Calculated properties

formula & symmetry & method & electronic density of states near the Fermi level (within about 0.2 eV) [states/eV per atom] \\
\hline
TaNbMo2C3 & #160 & r2SCAN+SOC & 0.453 \\